Computed values

A neutral Pd vacancy (next to 4 Mg, 6 Pd and 4 Sc) in MgSc2Pd3 [P4/mmm] (24-atom cell) was studied in HSE06, where its density of states within about 0.4 eV of the Fermi level equals 0.449 states/eV per atom. Within PBEsol, the (10-10) face of NbMo2 [P-3m1] (3.9 Å film) is found to have a surface energy of 3.1 J/m². Within PBEsol, a (100) film of Fe3Ir (about 8 Å thick ({0001} on the underlying hexagonal axes), with Co for the outermost Fe) (remark: doubtful) is found to have a net magnetic moment of 0.3 μB per atom. Within LDA, Zr2VMnGe2 [P-4m2] (remark: doubtful: it includes the strain energy of another functional's geometry) is found to have a formation energy of -0.6 eV per atom. Within HSE06, the (100) face of Pd4AuIn [C2/m] (8.4 Å film) (remark: doubtful: it includes the strain energy of another functional's geometry) is found to have a surface energy of 1.4 J/m². Na2BiInSe4 [P2/m] was studied in vdW-DF-cx, where its calculated widest gap near the Fermi level equals 0.681 eV and its calculated gap between filled and empty levels equals 0.681 eV. Within optPBE-vdW, VTe3 [P21/m] is found to have a density of states within about 0.2 eV of the Fermi level of 0.565 states/eV per atom, a spin polarisation near the Fermi level of 31.46 % and a largest spin moment on one atom of 0.756 μB. Within PBEsol+D3, the (11-20) surface of MgZnS2 [P3m1] (7.8 Å film) is found to have an ionization potential of 6.3 eV. Within HISS, the (010) surface of TiWB2 [Pmc21] (9.0 Å film) is found to have a calculated band gap of 0.0 eV. FrAgSnCl5F [P1] was studied in HISS, where its transverse speed of sound in a polycrystal equals 1.053 km/s and its elastic Debye temperature equals 110.3 K. Within OFR2, L12 NbRu3 [Pm-3m] is found to have a density of states within about 0.4 eV of the Fermi level of 1.112 states/eV per atom. A neutral Al vacancy (2-fold site) in SrAg2Al5 [Immm] (32-atom cell) was studied in r²SCAN+SOC, where its density of states within about 0.4 eV of the Fermi level equals 0.283 states/eV per atom.